Computed values

Sb2Se2Te (space group No. 166), -2% uniaxial strain along [11-20] | r2SCAN+D3(BJ) | mean transverse strain ε_trans 0.675 %
Sc2SiTe (space group R-3m) | PET-OMat-S (machine-learned potential) | lowest optical phonon frequency at Γ (imaginary shown as negative) 132.6 1/cm
WMo2Ta (space group P4/mmm) | DFT-HSE06 (remark: doubtful: it includes the strain energy of another functional's geometry) | ΔEf -0.15 eV per atom
Hf3TaN4 (space group Pmm2), +2.25% uniaxial strain along [100], other dimensions held | MACE-MPA-0 (machine-learned potential) | strain energy Es 8.645 meV/atom | uniaxial stress (+ tensile, − compressive) 10.51 GPa
AlGeP (space group No. 156) | PET-MAD-S 1.6 (machine-learned potential) | lowest optical phonon frequency at Γ (imaginary shown as negative) 72.55 1/cm | average κL at 300 K 40.53 W m⁻¹ K⁻¹ | κL perpendicular to c at 300 K 47.98 W m⁻¹ K⁻¹ | lattice thermal conductivity in the c direction at 300 K 25.64 W m⁻¹ K⁻¹ | direction-averaged lattice contribution to the thermal conductivity at 300 K with every element isotopically pure 43.52 W m⁻¹ K⁻¹
BaCa2Ag (space group No. 123) | MACE-MPA-0 (machine-learned potential) (remark: without LO-TO splitting) | highest phonon wavenumber at q = 0 (without LO–TO splitting) 148 1/cm
Li3Pb (space group No. 225), at 3 GPa | HSEsol (remark: without LO-TO splitting) | highest phonon wavenumber at q = 0 (without LO–TO splitting) 386 1/cm
Sr2BiF2 (space group No. 139) | SevenNet-0 (machine-learned potential) | modulus of rigidity (Hill average) 16.93 GPa | VRH Young's modulus 44.58 GPa | elastic stiffness constant C11 64.66 GPa | elastic stiffness constant C12 38.16 GPa | elastic stiffness constant C13 28.08 GPa | elastic stiffness constant C33 52.16 GPa
Sr3Ag2Mg2P4 (space group P-3m1) | DFT-r2SCAN | ΔEf -1.01 eV per atom
ordered Sn0.5Ge0.5 (space group No. 53), -1% uniaxial strain along [010] | DFT-HSE06 | average volume per atom 28.5 Å³/atom
NaBaSrO6I (space group No. 216) | DFT-HSE06 | ΔEf -1.80 eV per atom
Cs4AuCuAs2 (space group No. 12), at 2 GPa | DFT-r2SCAN | theoretical Eg 0.98 eV
In2GaAs2Sb (space group No. 164) | DFT-HSE06 (remark: doubtful: it includes the strain energy of another functional's geometry) | ΔEf -0.02 eV per atom
Ni6SnPb (space group No. 65) | PET-OMat-S (machine-learned potential) | polycrystalline transverse sound velocity 2.114 km/s | Debye temperature (elastic) 298.9 K
BaRuIrAs2 (space group No. 119) | r2SCAN+SOC | density of states within about 0.2 eV of the Fermi energy 0.413 states/eV per atom
CeRuAsO (space group No. 129) | DFT-HSE06 | density of states within about 0.2 eV of the Fermi energy 0.155 states/eV per atom | spin polarisation near the Fermi level -2.07 % | maximum site-projected spin moment 0.900 μ_B